[PET-OMat-S (machine-learned potential)] ordered Ta₀.₅Nb₀.₅N in P-3m1, no. 164, neutral Vac_Ta, 32-atom host supercell, chemical potentials taken from the elemental phases: formation energy = 1.0 eV
[PBE] GeSi₅ in I-4m2, no. 119, neutral Si_Ge, 30-atom simulation cell, Si-rich chemical potentials: formation energy = 0.0 eV